Computed values

## solid In2(OtBu)6, molecular crystal, space group P-1, 1 formula unit per primitive cell, an ordered model of a disordered crystal
r²SCAN+rVV10//rev-vdW-DF2 results
remark: the same calculation in rev-vdW-DF2 missed its lab check on differences between like compounds; melting and decomposition are ignored; a very soft mode may overstate the entropy and pressure
log10 of the 25 °C saturation vapor pressure in Pa: -6.5
log10 of the 125 °C saturation vapor pressure in Pa: 0.0
log10 of the 175 °C saturation vapor pressure in Pa: 2.1
log10 of the 225 °C saturation vapor pressure in Pa: 3.8
T_sub at a vapor pressure of 1 Torr: 449 K

## solid Ni(C6H14NO)2 (C6H14NO has SMILES CN(C)C(C)(C)C[O-]), molecular crystal, orthorhombic, Pbca, Z = 4
rev-vdW-DF2 results
remark: this method missed its lab check on differences between like compounds; melting and decomposition are ignored; this method overstates metal-organics' vapor pressures, on average over tenfold; this functional's sublimation energies depend on the pseudopotentials
log10 of the 25 °C saturation vapor pressure in Pa: -5.1
log10 of the 125 °C saturation vapor pressure in Pa: 0.3
log10 of the 175 °C saturation vapor pressure in Pa: 2.1
log10 of the 225 °C saturation vapor pressure in Pa: 3.5
T_sub at a vapor pressure of 1 Torr: 449 K

## solid Nb(C2H6Se)Cl5 (C2H6Se has SMILES C[Se]C), molecular crystal, space group Cmc21, 2 formula units per primitive cell
PBE0-D4//rev-vdW-DF2 results
remark: the same calculation in rev-vdW-DF2 missed its lab check on differences between like compounds; melting and decomposition are ignored; this method overstates metal-organics' vapor pressures, on average over tenfold
log10 of the 25 °C saturation vapor pressure in Pa: 0.2
log10 of the 50 °C saturation vapor pressure in Pa: 1.3
log10 of the 100 °C saturation vapor pressure in Pa: 3.2
log10 of the 150 °C saturation vapor pressure in Pa: 4.6
T_sub at a vapor pressure of 1 Torr: 343 K

## solid Ga(thf)Cl3, molecular crystal in the P21/m structure, primitive cell of 2 formula units
r²SCAN-D4//rev-vdW-DF2 results
remark: the same calculation in rev-vdW-DF2 missed its lab check on differences between like compounds; melting and decomposition are ignored; this method overstates metal-organics' vapor pressures, on average over tenfold
log10 of the 25 °C saturation vapor pressure in Pa: 0.4
log10 of the 50 °C saturation vapor pressure in Pa: 1.5
log10 of the 100 °C saturation vapor pressure in Pa: 3.3
log10 of the 150 °C saturation vapor pressure in Pa: 4.7
T_sub at a vapor pressure of 1 Torr: 338 K

## crystalline Ta₂Cl₁₀, molecular crystal in the C2/m structure, primitive cell of 3 formula units
PBE0-D4//rev-vdW-DF2 results
remark: the same calculation in rev-vdW-DF2 missed its lab check on differences between like compounds; melting and decomposition are ignored
log10 of the 25 °C saturation vapor pressure in Pa: 2.1
log10 of the 75 °C saturation vapor pressure in Pa: 3.9
log10 of the 125 °C saturation vapor pressure in Pa: 5.3
T_sub at a vapor pressure of 1 Torr: 298 K

## solid Zr(C7H7)2Cl2 (C7H7 has SMILES C=Cc1cc[cH-]c1), molecular crystal in the C2/c structure, primitive cell of 2 formula units
r²SCAN+rVV10//rev-vdW-DF2 results
remark: the same calculation in rev-vdW-DF2 missed its lab check on differences between like compounds; melting and decomposition are ignored
log10 of the 25 °C saturation vapor pressure in Pa: -6.2
log10 of the 125 °C saturation vapor pressure in Pa: -0.4
log10 of the 175 °C saturation vapor pressure in Pa: 1.5
log10 of the 225 °C saturation vapor pressure in Pa: 3.0
T_sub at a vapor pressure of 1 Torr: 467 K

## crystalline Sn(NO₃)₄, molecular crystal in the P21/c structure, primitive cell of 4 formula units
r²SCAN+rVV10//rev-vdW-DF2 results
remark: the same calculation in rev-vdW-DF2 missed its lab check on differences between like compounds; melting and decomposition are ignored
log10 of the -25 °C saturation vapor pressure in Pa: -4.2
log10 of the 25 °C saturation vapor pressure in Pa: -0.9
log10 of the 75 °C saturation vapor pressure in Pa: 1.5
T_sub at a vapor pressure of 1 Torr: 364 K

## solid Al(C2H6Se)Cl3 (C2H6Se has SMILES C[Se]C), molecular crystal, space group Pbcm, 4 formula units per primitive cell
r²SCAN+rVV10//rev-vdW-DF2 results
remark: the same calculation in rev-vdW-DF2 missed its lab check on differences between like compounds; melting and decomposition are ignored
log10 of the 25 °C saturation vapor pressure in Pa: -0.2
log10 of the 75 °C saturation vapor pressure in Pa: 2.1
log10 of the 125 °C saturation vapor pressure in Pa: 3.8
T_sub at a vapor pressure of 1 Torr: 349 K

## solid Ga2(dmae)2Cl4, molecular crystal, space group P21/c, 2 formula units per primitive cell
rev-vdW-DF2 results
remark: this method missed its lab check on differences between like compounds; melting and decomposition are ignored; this method overstates metal-organics' vapor pressures, on average over tenfold; this functional's sublimation energies depend on the pseudopotentials
log10 of the 25 °C saturation vapor pressure in Pa: -7.3
log10 of the 175 °C saturation vapor pressure in Pa: 0.5
log10 of the 225 °C saturation vapor pressure in Pa: 2.1
log10 of the 275 °C saturation vapor pressure in Pa: 3.3
T_sub at a vapor pressure of 1 Torr: 499 K

## solid Al2(C4H7O3)2(Me)4 (C4H7O3 has SMILES COC(=O)C(C)[O-]), hypothetical molecular crystal built by substitution into the Ga analogue's structure, P21/c, 2 f.u. per primitive cell
PBE0-D4//rev-vdW-DF2 results
remark: the same calculation in rev-vdW-DF2 missed its lab check on differences between like compounds; melting and decomposition are ignored; this method overstates metal-organics' vapor pressures, on average over tenfold
log10 of the 25 °C saturation vapor pressure in Pa: -2.1
log10 of the 100 °C saturation vapor pressure in Pa: 2.2
log10 of the 150 °C saturation vapor pressure in Pa: 4.2
log10 of the 200 °C saturation vapor pressure in Pa: 5.8
T_sub at a vapor pressure of 1 Torr: 372 K

## Cu(C5H7O2)2(cr), molecular crystal in the P21/c structure, primitive cell of 2 formula units
rev-vdW-DF2 results
remark: this method missed its lab check on differences between like compounds; melting and decomposition are ignored; this method overstates metal-organics' vapor pressures, on average over tenfold; a very soft mode may overstate the entropy and pressure; this functional's sublimation energies depend on the pseudopotentials
log10 of the 25 °C saturation vapor pressure in Pa: -4.4
log10 of the 100 °C saturation vapor pressure in Pa: 0.0
log10 of the 150 °C saturation vapor pressure in Pa: 2.0
log10 of the 200 °C saturation vapor pressure in Pa: 3.6
T_sub at a vapor pressure of 1 Torr: 426 K

## solid C5H10Si (SMILES C#C[Si](C)(C)C), molecular lattice, space group P21, primitive-cell Z = 6
r²SCAN-D4//rev-vdW-DF2 results
remark: the same calculation in rev-vdW-DF2 missed its lab check on differences between like compounds; melting and decomposition are ignored
log10 of the -100 °C saturation vapor pressure in Pa: 0.3
log10 of the -50 °C saturation vapor pressure in Pa: 3.4
log10 of the 0 °C saturation vapor pressure in Pa: 5.3
log10 of the 25 °C saturation vapor pressure in Pa: 6.0
T_sub at a vapor pressure of 1 Torr: 199 K

## solid Ga2(C12H18N2O2)(Me)4 (C12H18N2O2 has SMILES CC([O-])=CC(C)=NCCN=C(C)C=C(C)[O-]), molecular crystal, space group P-1, 1 formula unit per primitive cell, hypothetical packing copied from the Al analogue
PBE0-D4//rev-vdW-DF2 results
remark: the same calculation in rev-vdW-DF2 missed its lab check on differences between like compounds; melting and decomposition are ignored; this method overstates metal-organics' vapor pressures, on average over tenfold
log10 of the 25 °C saturation vapor pressure in Pa: -5.1
log10 of the 125 °C saturation vapor pressure in Pa: 0.9
log10 of the 175 °C saturation vapor pressure in Pa: 2.9
log10 of the 225 °C saturation vapor pressure in Pa: 4.4
T_sub at a vapor pressure of 1 Torr: 428 K

## solid Al2(dmae)2(Me)4, molecular crystal, space group Pccn, 4 formula units per primitive cell, hypothetical packing copied from the In analogue
rev-vdW-DF2 results
remark: this method missed its lab check on differences between like compounds; melting and decomposition are ignored; this method overstates metal-organics' vapor pressures, on average over tenfold; this functional's sublimation energies depend on the pseudopotentials
log10 of the 25 °C saturation vapor pressure in Pa: -3.5
log10 of the 75 °C saturation vapor pressure in Pa: -0.5
log10 of the 125 °C saturation vapor pressure in Pa: 1.8
log10 of the 175 °C saturation vapor pressure in Pa: 3.5
T_sub at a vapor pressure of 1 Torr: 408 K

## solid Ga(C4H11N)(Me)Cl2 (C4H11N has SMILES CC(C)(C)N), molecular crystal, space group P212121, 4 formula units per primitive cell, hypothetical packing copied from the Al analogue
r²SCAN-D4//rev-vdW-DF2 results
remark: the same calculation in rev-vdW-DF2 missed its lab check on differences between like compounds; melting and decomposition are ignored; this method overstates metal-organics' vapor pressures, on average over tenfold
log10 of the 25 °C saturation vapor pressure in Pa: -2.5
log10 of the 100 °C saturation vapor pressure in Pa: 1.3
log10 of the 150 °C saturation vapor pressure in Pa: 3.0
log10 of the 200 °C saturation vapor pressure in Pa: 4.4
T_sub at a vapor pressure of 1 Torr: 396 K

## solid Ga2(mmp)2(Me)4, hypothetical molecular crystal built by substitution into the In analogue's structure, P21/c, 2 f.u. per primitive cell
rev-vdW-DF2 results
remark: this method missed its lab check on differences between like compounds; melting and decomposition are ignored; this method overstates metal-organics' vapor pressures, on average over tenfold; this functional's sublimation energies depend on the pseudopotentials
log10 of the 25 °C saturation vapor pressure in Pa: -2.1
log10 of the 50 °C saturation vapor pressure in Pa: -0.5
log10 of the 100 °C saturation vapor pressure in Pa: 1.9
log10 of the 150 °C saturation vapor pressure in Pa: 3.7
T_sub at a vapor pressure of 1 Torr: 379 K